1. ZrGe2SiO8 (space group C2), biaxial ε∥ = +1.5%, (001) plane: DFT-PBEsol longest Ge bond length in the first coordination shell 1.750 Å, εzz (z normal to the (001) plane) 0.075 %
2. CoNiGeSi (space group P2_1/m), biaxial ε∥ = -4.5%, (001) plane: DFT-PBEsol longest Ge bond length in the first coordination shell 2.604 Å, εzz (z normal to the (001) plane) 5.296 %
3. ordered Sn0.75Ge0.25Se2 (space group P2/m), uniaxially strained by +2% along [100]: PBE+D3(BJ) longest Ge bond length in the first coordination shell 2.630 Å, average lateral strain -0.708 %
4. SnGe3O8 (space group Pmmm), +1.5% biaxial strain in the (001) plane: DFT-PBE longest Ge bond length in the first coordination shell 2.026 Å, εzz (z normal to the (001) plane) -0.374 %
5. GeS (germanium monosulfide) (space group R3m), uniaxially strained by -1% along [0001]: DFT-PBEsol (remark: doubtful) longest Ge bond length in the first coordination shell 2.804 Å
6. GeSi2O6 (space group C222): DFT-PBEsol longest Ge bond length in the first coordination shell 1.733 Å
7. PtNiGe (space group Pm), biaxial ε∥ = -1.6%, (010) plane: DFT-PBE longest Ge bond length in the first coordination shell 2.876 Å, εzz (z normal to the (010) plane) 2.632 %
8. ordered Si0.5Ge0.5 (space group Pmma): DFT-PBE longest Ge bond length in the first coordination shell 2.467 Å